GaCl<sub>3</sub> on the bare cobalt (0001) surface, coverage 1.19 per nm², reacted: split into GaCl (on Co) and 2 × Cl (on Co), 2 Ga-Cl bonds opened by r²SCAN+rVV10 (remark: this method missed its lab check; counts from the monomer, though the vapour can be largely dimers; other products may be lower) -> reactive adsorption energy from the gas (negative if exothermic) -3.69 eV
0.25 ML O(fcc)/Ir(111)-(2×2), intact adsorbed CF2, at a coverage of 0.98/nm² by r²SCAN on r²SCAN+rVV10 geometries (remark: at best metastable, as a reacted form is lower) -> electron work function (EWF) with adsorbate 5.56 eV
SiMeCl3 adsorbed on bare RuAl(110), coverage 1.00 per nm², reacted: split into SiCH3 (on Al and Ru) and 3 × Cl (on Al and Ru), 3 Si-Cl bonds opened by rev-vdW-DF2 (remark: the same calculation in r2SCAN+rVV10 missed its lab check; other products may be lower) -> reactive adsorption energy from the gas (negative if exothermic) -3.29 eV
the gas-phase dissociative electron attachment e⁻ + ZrI4 → ZrI3 + I⁻ by CCSD(T)//ωB97X-D3(BJ) (remark: not checked against measurements) -> thermochemical threshold at 0 K 0.43 eV
gas-phase dissociative ionization e⁻ + SiMe2(iBu) → SiMe2⁺ + iBu + 2 e⁻ by CCSD(T)//ωB97X-D3(BJ) (remark: not checked against measurements) -> thermochemical threshold at 0 K 10.40 eV
Al<sub>3</sub>Sc(111) slab with one P atom substituted at the Sc site 2.6 Å below its Al/Sc-terminated surface, off-site relaxation of P by rev-vdW-DF2 -> signed vertical distance of P above the clean slab's top atoms -1.74 angstrom, P displacement from the ideal lattice site 1.19 angstrom, nearest-neighbor P–Al distance 2.43 angstrom, nearest-neighbor P–Sc distance 2.83 angstrom, Bader effective charge of P -2.05 e, maximum relaxation distance of any host atom 0.34 angstrom
SiCl4 adsorbed on bare Ti(0001), coverage 0.84 per nm², intact by r²SCAN+rVV10 (remark: the slab's magnetism is unchecked; the slab's magnetism is probably much exaggerated; at best metastable, as a reacted form is lower in r2SCAN+rVV10) -> surface distortion energy 0.04 eV, E<sub>def</sub>(adsorbate) 0.01 eV, interaction energy (E<sub>int</sub>) of the distorted fragments, adsorbate and surface -0.55 eV, non-local dispersion part of the adsorption energy -0.38 eV, ΔZPE_ads 0.00 eV, maximum harmonic frequency of the adsorbate 604 cm-1
isolated slab with 6 metal-atom layers built from bulk ferroelectric Pca21 ZrO<sub>2</sub> in the (010) orientation, c-axis polarization, 1 NH<sub>3</sub> added to each side of the slab, in-plane cell area 27 Å² by r²SCAN on r²SCAN+rVV10 geometries (remark: not checked against measurements; sensitive to the arrangement of H) -> absolute electrostatic potential energy difference between the vacuum regions on either side of the slab 0.00 eV
Pd5ZnP (P4/mmm), r2SCAN structure by DFT (r2SCAN) -> ballistic-limit conductance per cross-sectional area, current crossing the (001) plane 0.548 ×10¹⁵ S/m², ballistic-limit conductance per cross-sectional area, current crossing the (100) plane 0.418 ×10¹⁵ S/m², ballistic-limit conductance per cross-sectional area, current crossing the (110) plane 0.459 ×10¹⁵ S/m², ballistic-limit conductance per cross-sectional area, current crossing the (101) plane 0.484 ×10¹⁵ S/m², ballistic-limit conductance per cross-sectional area, current crossing the (111) plane 0.485 ×10¹⁵ S/m²
a-GeS<sub>2</sub>, reaction S-S + HF → S-F + H-S of one molecule with one S-S bond, at one 2.02 Å bond picked for a low product and as typical, with the attacked S bonded to 1 S and 1 Ge, and the leaving S to 1 S and 1 Ge at an angle of 105° to the bond, at the transition state by r²SCAN+rVV10 (remark: a learned potential made the glass) -> q<sub>Bader</sub>(attacked S) 0.24 e, Bader charge on the leaving S atom -0.05 e, QTAIM charge of the molecule's F atom -0.62 e, Bader charge of the transferred hydrogen 0.05 e
imidazole adsorbed on bare Ru(0001), adsorbed without dissociation, 0.99/nm² by r²SCAN+rVV10 -> adsorbate net charge from Bader analysis -0.41 e, Φ(with adsorbate) − Φ(without adsorbate) -1.07 eV
amorphous 1:1:4 indium-gallium-zinc oxide, O atom (bonded to 1 In and 3 Zn at 2.00 to 2.11 Å), quenched, defect-free, sample ID 1 by HSE06 on r²SCAN geometries (remark: such values missed their lab check; a learned potential made the glass) -> C_Q(¹⁷O) 3.37 MHz
ion-pair production in the gas phase (e + W(CO)<sub>5</sub>(PH<sub>3</sub>) → CO⁺ + W(CO)<sub>4</sub>(PH<sub>3</sub>)⁻ + e) by ωB97M-V//ωB97X-D3(BJ) (remark: not checked against measurements) -> thermochemical threshold at 0 K 14.43 eV
gas-phase reaction Ru(tmm)(CO)2 + C6H5OH → RuH(OC6H5)(tmm)(CO)2, second reactant: a molecular model of a phenolic hydroxyl; surface modeled: an oxidised carbon mask, or a resist; tmm: trimethylenemethane by ωB97X-D3(BJ) -> Ru partial charge in the first reactant (Hirshfeld scheme) 0.34 e, d(H–O) of the reacting bond in the second reactant 0.96 angstrom, Mayer bond index for the H-O bond that reacts in the second reactant 0.96
gaseous Ir(acac)3, name: tris(acetylacetonato)iridium by r²SCAN-D4//ωB97X-D3(BJ) (remark: not checked against measurements; the ion is at best metastable) -> adiabatic electron affinity 0.15 eV, VDE (anion) 0.40 eV
dissociative electron attachment to gas-phase TaO<sub>2</sub>H yielding Ta(O)H⁻ + O by r²SCAN-D4//ωB97X-D3(BJ) (remark: not checked against measurements) -> thermochemical threshold at 0 K 6.11 eV
Si<sub>0.5</sub>Ge<sub>0.5</sub>(100)-(2×1):Cl (1 Cl per dimer atom), reaction PCl3 → PCl2* + Cl* (opening one of the surface's Si-Ge bonds), surface cell area 1.22 nm², p = 10 Pa by transition-state theory on r²SCAN+rVV10 (remark: this method missed its lab check on sticking probabilities; one random arrangement of the alloy) -> Arrhenius activation energy E<sub>a</sub> with the adsorbed state as initial state, T = 250 °C 2.05 eV, lg(A/s⁻¹) for the forward reaction of the adsorbed reactant, T = 250 °C 12.1, log k (base 10, k in s⁻¹) for the surface reaction from the adsorbed state at 250 °C -7.7, lg(k<sub>rev</sub>/s⁻¹), T = 250 °C 3.1, log10 of the forward turnover frequency in s⁻¹ at 250 °C, neglecting the reverse reaction -17.5
acetic acid adsorbed on amorphous SiO2 with 4.1 Si-CH3 per nm², coverage 0.69 per nm², intact by RPA@PBEsol//r²SCAN+rVV10 (remark: not checked against measurements; one small patch, and a learned potential made the glass; at best metastable, as a reacted form is lower in r2SCAN+rVV10) -> adsorption energy, negative when adsorption is favourable -0.45 eV
orthorhombic tantalum(V) nitride, Mo replacing Ta, 8f position, CN = 6 (N), average neighbour distance 2.09 Å by DFT (r2SCAN) (remark: the spin is unsure) -> number of unpaired electrons in the +1 charge state 0.0, number of unpaired electrons in the 0 charge state 1, number of unpaired electrons in the -1 charge state 2, local magnetic moment on the Mo atom in charge state 0, within its PAW sphere 0.70 μB, local magnetic moment on the Mo atom in charge state -1, within its PAW sphere 1.32 μB
a-InGaZnO<sub>4</sub> model prepared by cooling at 3 K/ps, O atom (bonded to 2 In and 1 Zn; 3.45 Å from the defect) at an O vacancy (charge +2; the missing O was bonded to 1 In, 1 Ga and 2 Zn; nearest metals Zn at 2.1 Å, Zn at 2.3 Å, In at 2.5 Å, Zn at 3.0 Å and Ga at 3.1 Å) by DFT (r2SCAN) (remark: not checked against measurements; a learned potential made the glass; includes a lasting rearrangement of the glass; without the cell's charged background, about 0.2 eV higher per unit of positive charge; with the core hole its sign may differ) -> O 1s binding energy shift in the initial-state approximation, relative to the O mean in the pristine film -0.52 eV, initial-state O 1s core-level binding energy shift relative to the same atom in the defect-free structure -0.10 eV
hydrogen-terminated silicon (100)-(2×1) with one hydrogen atom at each end of every dimer, band of the antisymmetric C-H stretch of CH2 bonded to C and Si (mixed with the antisymmetric C-H stretch of CH2 bonded to two C; one mode per cell) at the reacting site after the step Si-H* + Si(nPr)Cl3 → Si-Si(nPr)Cl2* + HCl, 1.2 nm² per periodic cell by rev-vdW-DF2 (remark: not checked against measurements; the product may have lower forms) -> surface-normal component of the infrared intensity per cell 2.1 km/mol
disordered RuO<sub>2</sub>/Ru(0001) with 3.8 OH nm⁻², a stand-in for ruthenium's native oxide, reaction O-[C4H12NSi]* + MoCl5 → O-MoCl4* + [C4H12NSi]Cl* at a full inhibitor layer of bis(dimethylamino)dimethylsilane (bound by SiMe2(NMe2)2 + H* → SiC4H12N* + C2H7N; 1.9 per nm²), less one molecule per cell,, in-plane cell area 1.57 nm² by optB88-vdW//r²SCAN+rVV10 (remark: not checked against measurements; a lower path may exist; from a constrained structure, not a true saddle; its electronic state is in doubt; one patch of a glass that a learned potential made) -> saddle-point energy relative to the isolated reactants 2.18 eV, reaction barrier from the adsorbed state 5.16 eV
aniline adsorbed on amorphous HfO2 with 6.7 OH per nm², coverage 0.84 per nm², intact by RPA+rSE@PBEsol//r²SCAN+rVV10 (remark: not checked against measurements; one small patch, and a learned potential made the glass) -> adsorption energy, negative when adsorption is favourable -1.38 eV
As2 Ca1 Ni2 (I4/mmm), geometry optimized at the r²SCAN level by PBEsol + Boltzmann transport with a constant mean free path (remark: the same calculation in r2SCAN missed its lab check) -> low-field Hall coefficient R<sub>0</sub> for H ∥ a at T = 295 K 1.75 ×10⁻¹⁰ m³/C, low-field ordinary Hall coefficient R<sub>H</sub> at 295 K for B ∥ c -0.188 ×10⁻¹⁰ m³/C, ordinary Hall coefficient R<sub>0</sub> in the weak-field limit at 295 K, averaged over directions (negative for electron-like carriers) 1.11 ×10⁻¹⁰ m³/C
gaseous benzenethiol (PhSH), C atom (bonded to H and 2 C; C-C 1.39 Å; the higher in binding energy of 2 such; one of 2 alike), isolated molecular species by r²SCAN on r²SCAN+rVV10 geometries -> net Bader charge of the carbon atom in the ground state -0.04 e, q<sub>Bader</sub>(C) with the core hole (hole charge included) -1.23 e
wurtzite-structure GaN with 33.3% of its cation sites occupied by Sc, film orientation (0001), +1% biaxial strain, Ga<sub>32</sub>Sc<sub>16</sub>N<sub>48</sub> simulation cell, one quasi-random structure by DFT (LDA) (remark: not checked against measurements) -> static k value perpendicular to the c-axis at fixed strain 11.15, ε<sub>zz</sub> (static, z ∥ c) at constant strain 14.36
indium cluster (n = 3) on a bare MgO(100) substrate, most stable configuration found, no reaction with the surface by r²SCAN+rVV10 (remark: this method missed its lab check) -> binding energy per atom relative to isolated adatoms (positive = bound) 0.77 eV, E<sub>detach</sub> (one atom to an isolated adatom) 1.06 eV, per-atom atomisation energy of the adsorbed cluster into gas-phase atoms, leaving the clean slab 1.66 eV
the aqueous conversion of [Al(C2O4)(OH)(H2O)3] (octahedral, singlet, ligand bound by 2 carboxyl O) to [Al(C2O4)(OH)(H2O)2] (trigonal bipyramidal, singlet, ligand bound by 2 carboxyl O), balanced by liquid water; ligand, in any protonation state: oxalate by ωB97M-V/SMD//B3LYP-D4 with no outer waters (remark: not checked against measurements) -> standard Gibbs energy difference (products − reactants) at 25 °C 10.9 kJ/mol
the gas-phase dissociation H2SO4⁻ (in loosely held pieces) → SO2(OH)⁻ + OH, parent molecule: sulfuric acid by ωB97M-V//ωB97X-D3(BJ) (remark: not checked against measurements) -> energy of dissociation at 0 K 2.38 eV
polar orthorhombic (Pca21) Hf0.5Zr0.5O2 with Y on 6.25% of the cation sites and compensating vacancies on 1.56% of the O sites, (001) film at 0% biaxial strain, one quasi-random Hf15Zr15Y2O63 cell, single domain, axis 1 the long one and 3 along the polarization as counted from fluorite by DFT (LDA) (remark: not checked against measurements) -> elastic constant C<sub>11</sub> 395 GPa, elastic constant C<sub>22</sub> 390 GPa, elastic constant C<sub>33</sub> 380 GPa, elastic constant C<sub>23</sub> 134 GPa, elastic constant C<sub>13</sub> 133 GPa, elastic constant C<sub>12</sub> 166 GPa
Ge1 Pt1 Sr1 (P2<sub>1</sub>3), geometry optimized at the r²SCAN level by PBEsol + Boltzmann transport with a constant mean free path (remark: the same calculation in r2SCAN missed its lab check) -> apparent carrier concentration from the magnitude of the mean Hall coefficient at 295 K 0.572 ×10²² cm⁻³, carrier Hall mobility normalised to a mean free path of 1 nm at 295 K 2.63 cm²/(V s)
NH<sub>2</sub>/NH-bearing a-Si<sub>3</sub>N<sub>4</sub> in a rearranged geometry after 0.9 NH<sub>2</sub> → Br substitutions per nm², reaction NH2(surface) + HBr(g) → Br(surface) + NH3(g), 1.16 nm² slab cell by rev-vdW-DF2//r²SCAN+rVV10 (remark: not checked against measurements; its edge-sharing tetrahedra may be unusually reactive; one patch of a glass that a learned potential made) -> average reaction energy from zero to this coverage -0.49 eV